First-principles data

crystal & system & functional & remark & s-like net spin within the atom's PAW radius [electrons] & spin-up minus spin-down p occupancy of the atom's PAW sphere [electrons] \\
\hline
InGaZnO$_4$ (amorphous, low density, 4.75 g/cm³) & O atom (neighbours In at 2.09 Å (which has 4 O), In at 2.13 Å (4 O), Zn at 2.15 Å (4 O), Zn at 2.16 Å (4 O); 2.55 Å from the defect) at an O vacancy (charge +1; the missing O was bonded to 2 In and 1 Ga; nearest metals Ga at 1.7 Å, In at 2.0 Å, In at 2.3 Å, Ga at 3.3 Å and Zn at 3.8 Å) & HSE06 on r²SCAN geometries & a learned potential made the glass; this form is never the stable one in HSE06 & 0.006 & 0.060 \\